DFT results

Heusler Fe2TiGa; r2SCAN; ρ_calc: 7.19 g/cm³; ΔE vs. competing phases: 106 meV atom⁻¹; energy of cohesion: 4.39 eV per atom; Fermi-level density of states: 1.40 per eV per atom
Cu2Si3O7 [Cmc2_1, orthorhombic]; r²SCAN+U+rVV10; average volume per atom: 13.9 Å³/atom
LiInHfS4 [P4_122, tetragonal], (110) facet, slab: large; the study of adsorption in HSE06+D4 (starting from r²SCAN+rVV10's structures); adsorption energy E_ads of CO calculated using HSE06 with the D4 dispersion correction: -0.69 eV
Sr3Pd4H12 [Im-3m, cubic]; r2SCAN; total magnetic moment per atom: 0.00 μB/atom
LuY2In3O9 [P63cm]; HSE06; computed minimum direct band gap: 3.81 eV; ρ_calc: 6.74 g/cm³; ΔE vs. competing phases: 9 meV atom⁻¹
Ba2Nb7O8S2 [I4/mmm, tetragonal], (001) facet; r2SCAN; surface energy per unit area: 0.28 J m⁻²
Ag11CuV12F72 [P2/m, monoclinic]; r2SCAN; formation energy per atom: -2.55 eV per atom
CuReO4 [P2_1/c, monoclinic]; r²SCAN+U+rVV10; ΔE vs. competing phases: 31 meV atom⁻¹
Ba3Ti2O6Br [P4/nmm, tetragonal]; r²SCAN+rVV10; average volume per atom: 16.2 Å³/atom
As6S5 [P1, triclinic], non-spin-polarized; r²SCAN+rVV10; average volume per atom: 25.8 Å³/atom
Ca5Au2Tl4 [Pbam, orthorhombic], (320) facet; r2SCAN; surface energy per unit area: 0.79 J m⁻²
K2Cu3AlTe4 [C222, orthorhombic]; r2SCAN; formation energy per atom: -0.60 eV per atom
KCu3Rh6O12 [P-62m, hexagonal]; r2SCAN; shear modulus: 34 GPa; Young's modulus: 89 GPa
AlHfTaN4 [P2_1/c, monoclinic]; r2SCAN; ρ_calc: 10.13 g/cm³; ΔE vs. competing phases: 106 meV atom⁻¹; energy of cohesion: 6.76 eV per atom; Fermi-level density of states: 0.01 per eV per atom
Sr2LaVO3N2 [P21/c]; r2SCAN; formation energy per atom: -2.49 eV per atom
MgCdHf2N4 [P2/c]; r2SCAN; average volume per atom: 11.9 Å³/atom